Simulation summary

hybrid DFT (HSE06) run on Zr₄CSb₂P [P3̄m1] finished: lowest optical phonon at the zone centre (negative if imaginary) = 89.24 cm⁻¹